Crystal	Symmetry	Case	Theory	Remark	Result
NiTi2Mo14S31	No. 1	-	r2SCAN meta-GGA	the magnetic order is undecided	net spin moment 0.0 Bohr magnetons per atom
iron rhodium	No. 129	(001) surface	r2SCAN meta-GGA	-	electron work function 4.3 eV
ScTiCo2Si2	No. 11	(001) surface	RPBE	-	adsorption energy of intact N2 (RPBE) -0.89 eV
ordered Mg0.2Zn0.8S	No. 31	-	HSE06 hybrid DFT	-	theoretical E_g^dir 3.40 eV
CeZr2N4	No. 62	-	r2SCAN meta-GGA	-	net spin moment 0.0 Bohr magnetons per atom
CsNO3	P31	-	r²SCAN+rVV10	-	modulus of rigidity 13 GPa; Young's modulus E 33 GPa
L12 Pt3Pb	Pm-3m	(221) surface	r2SCAN meta-GGA	-	surface energy 1.1 J/m2
W3Co2C	P4132	-	r2SCAN meta-GGA	-	largest site-resolved magnetic moment 1.68 μ_B; net magnetization 0.50 T; magnitude of the spin polarization at the Fermi level 40 %; energy of the lowest non-ferromagnetic order relative to the ferromagnetic state 14 meV per magnetic atom
KCuU2V2O12	No. 14	-	r²SCANh	-	net spin moment 0.0 Bohr magnetons per atom
WRu3	No. 187	-	r2SCAN meta-GGA	-	B_0 327 GPa
K2LiAg3Sb2S8	No. 81	-	r2SCAN meta-GGA	-	calculated density 3.76 g/cc; energy above the convex hull of competing phases 0 meV per atom; cohesive energy of the solid 3.16 eV/atom
Ag2Hg2SiSe2S3	No. 5	-	r2SCAN meta-GGA	-	cell volume per atom 24 Å^3/atom